HSE06 ΔSCF on r2SCAN geometries run on amorphous InGaZnO4 of low density (5.24 g/cm³), O atom (neighbours Ga at 1.84 Å (which has 4 O), Zn at 1.85 Å (3 O), Zn at 1.90 Å (3 O); 2.82 Å from the defect) at an O vacancy (charge 0; the missing O was bonded to 1 In and 3 Zn; nearest metals Zn at 1.8 Å, In at 1.9 Å, Zn at 2.3 Å and Zn at 2.7 Å) (remark: not checked against measurements; a learned potential made the glass) finished: core-electron binding energy shift ΔCEBE of O 1s from the O mean in the defect-free film = 0.38 eV
HSE06 ΔSCF on r2SCAN geometries run on baddeleyite-type HfO2, Ca(Hf), charge -2, atom: O with 2 Hf at 1.96 to 2.04 Å and 1 Ca at 2.21 Å, 2.2 Å from the defect (remark: such values missed their lab check) finished: O 1s binding energy shift with respect to the corresponding site in the pristine bulk = -1.08 eV, O 1s binding energy minus its site-averaged value in the defect-free lattice = -1.34 eV
r2SCAN ΔSCF on HSE06 geometries run on SiO2/Si(001) stack (structure 4), O atom (bonded to 2 Si at 1.63 to 1.64 Å with an angle of 138°; 3.2 Å from the defect's centre; 0.1 Å into the Si from the interface) at a Si dangling bond (backed by three Si, a centre of the Pb family) (charge 0; spin moment 1 μB; 1.3 Å into the Si from the interface) in a stack (remark: atoms' shifts narrowly missed their lab check; one small model of the interface; the mean of any spin-split line) finished: ΔEB(O 1s) relative to the same atom in the defect-free system = -0.10 eV
HSE06 ΔSCF on r2SCAN geometries run on amorphous Ga2O3, O atom (neighbours Ga at 1.89 Å (which has 5 O), Ga at 1.90 Å (4 O), Ga at 1.93 Å (4 O); 3.84 Å from the defect) at an O vacancy (charge +2; the missing O was bonded to 3 Ga; nearest metals Ga at 1.7 Å, Ga at 2.0 Å, Ga at 2.0 Å, Ga at 3.0 Å and Ga at 3.5 Å) (remark: not checked against measurements; a learned potential made the glass; includes a lasting rearrangement of the glass; without the cell's charged background, about 0.2 eV higher per unit of positive charge) finished: core-electron binding energy shift ΔCEBE of O 1s from the O mean in the defect-free film = 0.60 eV
r2SCAN ΔSCF run on amorphous InGaO_x (In/Ga = 1/5), O atom (neighbours Ga at 1.87 Å (which has 4 O), Ga at 1.93 Å (4 O), Ga at 2.01 Å (4 O); 1.69 Å from the defect) at an O vacancy (charge +2; the missing O was bonded to 3 Ga; nearest metals Ga at 1.7 Å, Ga at 2.1 Å, Ga at 2.2 Å, Ga at 2.4 Å and Ga at 3.2 Å) (remark: not checked against measurements; a learned potential made the glass; without the cell's charged background, about 0.2 eV higher per unit of positive charge) finished: core-electron binding energy shift ΔCEBE of O 1s from the O mean in the defect-free film = 0.97 eV
LAK ΔSCF on r2SCAN geometries run on amorphous InZnO_x (In/Zn = 1/5), O atom (of those within 4 Å) whose 1s level changes most at an O vacancy holding one H (charge -1; with two electrons trapped on metals) (remark: not checked against measurements; a learned potential made the glass; without the cell's charged background, about 0.2 eV higher per unit of positive charge; most sites may ionize in a larger cell; most sites are probably less stable than at charge +1) finished: O 1s BE shift vs. the defect-free film's O mean (average of 5 sites) = -0.44 eV, minimum ΔEB(O 1s) over 5 sites, referenced to the mean for O in the defect-free film = -0.84 eV, O 1s chemical shift with respect to the average O 1s binding energy in the defect-free film, highest of 5 sites = -0.13 eV
HSE06 ΔSCF on r2SCAN geometries run on α-Al2O3 [R-3c], Pt on Al's site, charge -3, atom: O with 3 Al at 1.78 to 1.88 Å, 1 Pt at 1.96 Å and 1 O at 2.23 Å, 2.0 Å from the defect (remark: such values missed their lab check) finished: O 1s core-electron binding energy shift (ΔCEBE) relative to the pristine lattice = -1.63 eV
HSE06 ΔSCF on r2SCAN geometries run on amorphous indium gallium zinc oxide with an atomic ratio of In:Ga:Zn = 3:1:2, O atom (neighbours Ga at 1.83 Å (which has 4 O), Zn at 1.86 Å (4 O), In at 2.08 Å (5 O); 3.05 Å from the defect) at an O vacancy holding one H (charge +1; as H on metal; the missing O was bonded to 2 In, 1 Ga and 1 Zn; nearest metals In at 2.0 Å, In at 2.2 Å, Ga at 2.3 Å, Zn at 2.9 Å and Ga at 3.3 Å) (remark: not checked against measurements; a learned potential made the glass; without the cell's charged background, about 0.2 eV higher per unit of positive charge) finished: core-electron binding energy shift ΔCEBE of O 1s from the O mean in the defect-free film = 0.18 eV
PBEsol ΔSCF on r2SCAN geometries run on ordered Hf0.5Zr0.5O2 [#7], (O(i)–O(i)) defect complex, polar orthorhombic phase, Hf and Zr in alternate (001) planes, charge 0, on the O site with 2 Zr at 2.04 to 2.16 Å and 1 Hf at 2.13 Å, atom: O with 1 O at 1.46 Å, 2 Zr at 2.10 to 2.14 Å and 1 Hf at 2.66 Å, part of the defect (remark: such values missed their lab check) finished: O 1s binding energy minus its site-averaged value in the defect-free lattice = 2.19 eV
HSE06 ΔSCF on r2SCAN geometries run on amorphous indium gallium zinc oxide with an atomic ratio of In:Ga:Zn = 1:1:4, O atom (of a hydroxyl; neighbours Ga at 1.94 Å (which has 5 O), Zn at 2.03 Å (4 O); H at 0.968 Å; 0.97 Å from the defect) at interstitial H (charge +1; as a hydroxyl; nearest metals Ga at 2.5 Å, Zn at 2.5 Å, Zn at 2.6 Å, Zn at 2.7 Å and In at 2.8 Å) (remark: a learned potential made the glass; without the cell's charged background, about 0.2 eV higher per unit of positive charge) finished: core-electron binding energy shift ΔCEBE of O 1s from the O mean in the defect-free film = 1.81 eV
r2SCAN ΔSCF on HSE06 geometries run on Al2O3-on-GaN heterostructure with (0001) substrate orientation, O atom (bonded to 3 Al at 1.76 to 1.87 Å; 1.9 Å from the defect's centre; 3.9 Å into the amorphous Al2O3 from the interface at the Ga face (0001) of GaN) at an O vacancy (charge 0; 2.7 Å into the amorphous Al2O3 from the interface at the Ga face (0001) of GaN) in a stack (remark: atoms' shifts narrowly missed their lab check; one small model of the interface; the glass has partly ordered) finished: ΔEB(O 1s) relative to the same atom in the defect-free system = 0.91 eV
PBEsol ΔSCF on r2SCAN+rVV10 geometries run on SiO2(101) (α-cristobalite, OSiMe3: 2.4 nm⁻², OH: 2.4 nm⁻²), O atom (in C5H10O2; bonded to C, and to Si of the surface) of reacted tBuCOOH (turned into C6H13O2 (with CH3 from the slab, on Si)), adsorbate coverage of 0.61 per nm² (remark: not checked against measurements; one of several forms of this termination; other products may be lower) finished: core-level O 1s binding-energy shift (relative to O bonded to C in gaseous tBuCOOH) = -0.87 eV
HSE06 ΔSCF run on Al-doped HfO2/SiO2 gate stack on Si(001), O atom (bonded to 3 Hf at 2.00 to 2.08 Å; 1.0 Å into the amorphous HfO2 from the SiO2/HfO2 interface nearest the channel's lower face) in a stack (remark: atoms' shifts narrowly missed their lab check; one small model of the interface; includes this model's interface dipole) finished: O 1s core-electron binding-energy shift ΔEb against the interior average of the amorphous SiO2 on the top face of the channel = -1.02 eV
LAK ΔSCF on r2SCAN geometries run on amorphous In-Ga-Zn oxide (In:Ga:Zn = 1:3:2), O atom (of a hydroxyl; neighbours Zn at 1.94 Å (which has 4 O), Zn at 1.98 Å (4 O), Zn at 2.16 Å (4 O); H at 0.998 Å; 1.0 Å from the defect) at interstitial H (charge +1; as a hydroxyl; nearest metals Zn at 2.2 Å, Zn at 2.4 Å, Ga at 2.4 Å, Zn at 2.5 Å and Zn at 2.5 Å) (remark: a learned potential made the glass; without the cell's charged background, about 0.2 eV higher per unit of positive charge) finished: core-electron binding energy shift ΔCEBE of O 1s from the O mean in the defect-free film = 1.17 eV
LAK ΔSCF on r2SCAN geometries run on amorphous indium gallium zinc oxide with an atomic ratio of In:Ga:Zn = 2:1:1, O atom (neighbours Zn at 1.89 Å (which has 4 O), Zn at 1.96 Å (4 O), In at 2.09 Å (5 O), Zn at 2.19 Å (5 O); 2.5 Å from the defect) at an O vacancy (charge +2; the missing O was bonded to 3 In and 1 Zn; nearest metals In at 2.1 Å, In at 2.4 Å, Zn at 2.5 Å, In at 2.8 Å and Zn at 3.1 Å) (remark: not checked against measurements; a learned potential made the glass; includes a lasting rearrangement of the glass; without the cell's charged background, about 0.2 eV higher per unit of positive charge) finished: core-electron binding energy shift ΔCEBE of O 1s from the O mean in the defect-free film = -0.33 eV
HSE06 ΔSCF on r2SCAN+rVV10 geometries run on Si(111)–OH (one Si–OH bond on each surface Si), O atom (in ClMoO2; bonded to Mo; accepting an H bond from O; one of 2 alike) of the adsorbed product of the step O-H* + MoO2Cl2 → O-MoO2Cl* + HCl, adsorbate coverage of 0.87 per nm² (remark: not checked against measurements; an idealized termination; the product may have lower forms; less sure, as electrons probably drifted into a level that the hole pulls down) finished: O 1s XPS chemical shift referenced to the O atom bonded to Mo in the free MoO2Cl2 molecule = -2.85 eV
HSE06 ΔSCF on r2SCAN geometries run on cuprite Cu2O, (V(Cu)–H(i)) defect complex, charge 0, atom: O with 1 H at 1.04 Å and 3 Cu at 1.89 Å, 1.0 Å from the defect (remark: such values missed their lab check) finished: O 1s core-electron binding energy shift (ΔCEBE) relative to the pristine lattice = 1.00 eV
LAK ΔSCF on r2SCAN geometries run on amorphous indium gallium zinc oxide with an atomic ratio of In:Ga:Zn = 2:1:2, O atom (neighbours Zn at 1.97 Å (which has 3 O), Zn at 2.00 Å (4 O), Zn at 2.00 Å (5 O), In at 2.29 Å (5 O); 2.99 Å from the defect) at an O vacancy holding one H (charge +1; as H on metal; the missing O was bonded to 1 In, 1 Ga and 1 Zn; nearest metals Ga at 1.8 Å, Zn at 1.9 Å, In at 2.2 Å, In at 3.5 Å and Ga at 3.5 Å) (remark: not checked against measurements; a learned potential made the glass; without the cell's charged background, about 0.2 eV higher per unit of positive charge) finished: core-electron binding energy shift ΔCEBE of O 1s from the O mean in the defect-free film = -0.08 eV
HSE06 ΔSCF on r2SCAN geometries run on amorphous InGaO_x (In/Ga = 3/1), O atom (neighbours In at 2.12 Å (which has 5 O), In at 2.13 Å (5 O), In at 2.21 Å (5 O), In at 2.44 Å (6 O); 1.59 Å from the defect) at an O vacancy (charge +2; the missing O was bonded to 3 In; nearest metals In at 2.3 Å, In at 2.4 Å, In at 2.5 Å, In at 2.8 Å and Ga at 3.7 Å) (remark: not checked against measurements; a learned potential made the glass; without the cell's charged background, about 0.2 eV higher per unit of positive charge) finished: core-electron binding energy shift ΔCEBE of O 1s from the O mean in the defect-free film = 0.46 eV
PBEsol ΔSCF on HSE06 geometries run on amorphous Al2O3 on amorphous InGa3Zn2O8, O atom (bonded to 1 Ga at 1.87 Å, 1 Hf at 1.97 Å and 1 Zn at 2.01 Å; bonded to the added Hf; 1.4 Å into the amorphous InGa3Zn2O8 from the interface) at Hf on Ga's site with added H (charge +2; 2.5 Å into the amorphous InGa3Zn2O8 from the interface) in a stack (remark: atoms' shifts narrowly missed their lab check; one small model of the interface; includes a wider rearrangement of the stack) finished: ΔEB(O 1s) relative to the same atom in the defect-free system = 0.22 eV, initial-state term of ΔEB(O 1s) relative to the same atom in the defect-free model = 0.27 eV, final-state contribution to the O 1s core-level shift relative to the same atom without the defect = -0.05 eV
HSE06 ΔSCF run on SiO2 on Si0.75Ge0.25(110) strained to Si, O atom (bonded to 2 Si at 1.64 Å with an angle of 149°; 2.5 Å from the defect's centre; 2.9 Å into the amorphous SiO2 from the interface) at an O vacancy (charge 0; 0.9 Å into the amorphous SiO2 from the interface) in a stack (remark: atoms' shifts narrowly missed their lab check; one small model of the interface) finished: ΔEB(O 1s) relative to the same atom in the defect-free system = -0.25 eV